Computed values

crystal & functional & remark & result \\
\hline
single Ru atom on suspended pristine graphene, 6% biaxial tension applied & r²SCAN+rVV10 & this method missed its lab check & adsorption energy at the most stable site, relative to the isolated atom (positive = bound) 2.22 eV; relative energy of the permeation transition state (reference: isolated atom) 1.14 eV; energy relative to bulk Ru at its deepest site 4.46 eV; transition-state energy for passing through the sheet, relative to bulk Ru 7.82 eV \\
individual Fe atom on a free-standing graphene membrane with one C vacancy, its 3 undercoordinated neighbours replaced by N & RPBE on r²SCAN+rVV10 geometries & the same calculation in r2SCAN+rVV10 missed its lab check & adsorption energy at the most stable site, relative to the isolated atom (positive = bound) 3.79 eV; relative energy of the permeation transition state (reference: isolated atom) -2.02 eV; ΔE at the most stable site, relative to an adatom on the defect-free sheet -3.82 eV; energy of the penetration transition state referenced to the adatom on the pristine sheet -2.04 eV \\
isolated Pd adatom on free-standing graphene containing a Stone-Wales defect & rev-vdW-DF2 on r²SCAN+rVV10 geometries & the same calculation in r2SCAN+rVV10 missed its lab check & adsorption energy at the most stable site, relative to the isolated atom (positive = bound) 1.74 eV; ΔE at the most stable site, relative to an adatom on the defect-free sheet -0.43 eV \\
Au adatom on free-standing single-layer 1H-MoS2 under 2% biaxial tensile strain, with one S vacancy in the top face and one in the bottom face as close as possible & RPBE on r²SCAN+rVV10 geometries & the same calculation in r2SCAN+rVV10 missed its lab check & adsorption energy at the most stable site, relative to the isolated atom (positive = bound) 2.07 eV; ΔE at the most stable site, relative to an adatom on the defect-free sheet -1.72 eV \\